Computed values

compound  space group  case  functional  calculated band gap [eV]
AuCu2Sn4  -  (0001) thin film, about 9 Å thick (on the ordered crystal's own axes), with Bi for the outermost Sn  hybrid DFT (HSE06)  0.0
NbRh2Al3  -  (110) thin film, about 8 Å thick (on the ordered crystal's own axes), with Cu for the outermost Al  DFT (r2SCAN)  0.0
tetragonal SrCaTi2O6  I-42m  (100) facet, 5.4 Å film  hybrid DFT (HSE06)  4.8
trigonal UBi2O6  P-3m1  -  hybrid DFT (HSE06)  2.9